Computed values

Crystal  Symmetry  System  Method  Remark  Result
BaNCOI  Pnma  P substituting for C, 1 in 8  r2SCAN+rVV10  -  net μ_spin per cell 1 μ_B; highest spin moment of any atom 0.201 μ_B
chalcopyrite AlCuS2  I-42d, no. 122  substitutional Pt on the Al site, 1 in every 8 substituted  GGA-PBEsol  doubtful: the moment doesn't fit the electron count, so bands are partly filled on this k-mesh  net μ_spin per cell 1.538 μ_B; highest spin moment of any atom 0.405 μ_B
orthorhombic perovskite TiBaO3  -  substitutional Mg on the Ti site, 1 in every 8 substituted  r2SCAN+rVV10  doubtful: the moment doesn't fit the electron count, so bands are partly filled on this k-mesh  net μ_spin per cell 0.747 μ_B; highest spin moment of any atom 0.090 μ_B
HfCs2BrI5  I4mm, no. 107  substitutional Te on the Br site, 1 in every 4 substituted  r2SCAN+rVV10  -  net μ_spin per cell 1 μ_B; highest spin moment of any atom 0.463 μ_B
CaF2  Fm-3m, no. 225  substitutional Ti on the Ca site, 1 in every 16 substituted  PBEsol+SOC  -  net μ_spin per cell 2 μ_B; highest spin moment of any atom 1.671 μ_B; magnitude of the largest atomic orbital magnetic moment 0.039 μ_B
AlIn7N8  P3m1, no. 156  neutral In vacancy (site 3 of 7), supercell of 48 atoms  GGA-PBEsol  -  net μ_spin per cell 3 μ_B; highest spin moment of any atom 0.491 μ_B
Ga2In4AsSb5  P3m1, no. 156  neutral Sb on the In site (site 1 of 4), supercell of 36 atoms  GGA-PBEsol  doubtful  net μ_spin per cell 0.443 μ_B; highest spin moment of any atom 0.070 μ_B
ScOI  -  substitutional F on the O site (site 2 of 2) in a sheet, 1 in every 8 substituted  r2SCAN+D3(BJ)-ATM  doubtful: the moment doesn't fit the electron count, so bands are partly filled on this k-mesh  net μ_spin per cell 0.778 μ_B; highest spin moment of any atom 0.139 μ_B
Tl2ZrBr6  C2/m  Pb substituting for Tl, 1 in 8  r²SCAN  -  net μ_spin per cell 1 μ_B; highest spin moment of any atom 0.523 μ_B
VMo3Se8  P-6m2, no. 187  neutral Mo vacancy (site 1 of 2), supercell of 36 atoms  rVV10  doubtful  net μ_spin per cell 2.457 μ_B
Al5CoFe4  P4/mmm, no. 123  substitutional Au on the Co site, 1 in every 4 substituted  GGA-PBEsol  doubtful  net μ_spin per cell 9.449 μ_B
Mg2SrN2  P4mm, no. 99  neutral Sr vacancy, supercell of 30 atoms  GGA-PBEsol  -  net μ_spin per cell 1.999 μ_B; highest spin moment of any atom 0.193 μ_B